Computed values

## elemental silicon, Au_Si–S_Si pair, net charge 0, electron spin 1/2, roughly Cs local symmetry
DD-PBE0 on HSE06 geometries results
sum of Au atomic spin populations: 0.19 electrons
sum of S atomic spin populations: 0.01 electrons
sum of Si atomic spin populations: 0.80 electrons

## a-GaZnO (Ga:Zn = 1:1), Zn atom (bonded to 3 O; to 4 O without the defect; 1.61 Å from the defect) at an O vacancy (charge 0; the missing O was bonded to 1 Ga and 3 Zn; nearest metals Zn at 1.6 Å, Ga at 1.6 Å, Zn at 1.8 Å, Ga at 3.0 Å and Zn at 3.0 Å)
r2SCAN results
remark: not checked against measurements; a learned potential made the glass; with the core hole its sign may differ
ΔEB(Zn 1s, initial state) with respect to the pristine-film Zn average: 0.83 eV
initial-state zinc 1s core-electron binding energy minus that of the same atom without the defect: 0.72 eV

## cubic Y2O3 [Ia-3], Ca on Y's site next to Hf on Y's site, charge -1, spin 1/2, on the Y site with 6 O at a mean 2.28 Å and the Y site with 6 O at a mean 2.28 Å, about C1 symmetry, nucleus: O with 4 Y at 2.21 to 2.28 Å, 4.16 Å from the atom with the most spin
HSE06 results
l = 1 component of the spin population in the atom's PAW sphere: 0.012 electrons

## ordered Sc0.125Al0.875N [Cm], K_Al defect, ordered alloy, 2a site coordinated by 4 N at an average distance of 1.91 Å, under the growth conditions most favorable for this defect, Δμ_K = 0 eV and Δμ_Al = -2.23 eV relative to the elemental phases
r2SCAN with HSE06 band edges + a polaron self-interaction correction results
remark: a lower state may be missing; the host itself is unstable; the chemical potentials are unsure; not converged with the cell's size; not checked against measurements
energy of formation for net charge -1 with the electron chemical potential at the VBM: 7.85 eV

## amorphous In-Ga-Zn-O (In:Ga:Zn = 3:2:1), O atom (bonded to 1 In, 1 Ga and 1 Zn; 2.59 Å from the defect) at interstitial H (charge -1; as a hydroxyl; nearest metals Ga at 2.4 Å, In at 2.8 Å, Zn at 2.9 Å, Zn at 3.0 Å and Ga at 3.6 Å)
HSE06 on r2SCAN geometries results
remark: such values missed their lab check; a learned potential made the glass; it may ionize in a larger cell; metals trap two of the electrons, and in HSE06 such forms are almost never as stable as charge +1; includes a lasting rearrangement of the glass
¹⁷O quadrupolar coupling constant C_Q: 4.77 MHz

## alpha-aluminum(III) oxide [R-3c], F_O defect, in the q = +1 charge state
HSE06 (partly with r2SCAN force constants) + T-matrix results
remark: not checked against measurements; the defect's scattering is probably a little low; a charged defect's resonance can depend on the cell's size
lowest resonance frequency of phonon scattering from scattering phase shifts, sharp and broad resonances alike: 8.3 THz

## hydroxylated α-cristobalite SiO2(101) (single silanols, 4.9 OH/nm²), band of the Si-O stretch of OH bonded to Si (mixed with the bend of OH bonded to Si; motion of the slab's own bonds; the lower in wavenumber of 2 such; one mode per cell) at the reacting site after the step O-H* + Hf(MeCp)2Me(OMe) → O-Hf(MeCp)Me(OMe)* + MeCpH, 1.6 nm² supercell
r2SCAN+rVV10 results
remark: not checked against measurements; the product may have lower forms
IR band intensity per simulation cell (electric field along the surface normal): 86 km/mol

## missing O atom near the interface of noncrystalline SiO2 with the β-Ga2O3(-201) surface, 1.0 Å inside β-phase Ga2O3 from interface #1
HISS results
remark: one site in one model; a metastable level in HSE06; the same calculation in HSE06 missed its lab check
E(+2/+1) − EV(β-Ga2O3): 3.29 eV
E(+1/0) − EV(β-Ga2O3): 2.97 eV

## hydroxylated TiO2(001) (anatase), 4.7 terminal OH nm⁻², etch step *Ti + *OH + HI(g) → *Ti-I + H2O(g) (HI turning OH into H2O), surface unit cell of 1.28 nm²
r2SCAN+rVV10 results
remark: not checked against measurements; a better way to the gas may need less
desorption energy of the gaseous reaction product: 1.76 eV

## splitting of surface-bound HI into hydrogen and iodine adatoms on the (111) face of iridium already carrying 2.9 CH2CHCH2 per square nanometer, 1.03 nm² surface supercell
harmonic transition-state theory on optB88-vdW//rev-vdW-DF2 results
remark: the same calculation in rev-vdW-DF2 missed its lab check on clean surfaces' barriers; an adsorbed state may be short-lived; no saddle, as the path falls straight to the products
base-10 logarithm of the forward reaction rate constant in s⁻¹ at 200 °C: 12.2
base-10 logarithm of the forward reaction rate constant in s⁻¹ at 300 °C: 12.4
base-10 logarithm of the forward reaction rate constant in s⁻¹ at 400 °C: 12.5

## amorphous In-Ga oxide (In:Ga = 1:2), O atom (bonded to 1 In and 2 Ga; 2.97 Å from the defect) at an O vacancy (charge +2; the missing O was bonded to 1 In and 3 Ga; nearest metals Ga at 1.8 Å, Ga at 2.3 Å, In at 2.8 Å, Ga at 3.2 Å and Ga at 3.5 Å)
LAK on r2SCAN geometries results
remark: such values missed their lab check; a learned potential made the glass
¹⁷O quadrupolar coupling constant C_Q: 3.61 MHz

## surface reaction CHNH(a) → CH(a) + NH(a) on (Sc,Si)-terminated ScSi(010) in the c < a < b axis convention
RPBE//rev-vdW-DF2 results
activation energy from the adsorbed reactant: 1.18 eV